Simulation summary

trigonal Eu2H3Cl (P-3m1) / r2SCAN meta-GGA (remark: doubtful: the gap is so narrow that the bands may be crossed or inverted) / calculated E_gap 0.14 eV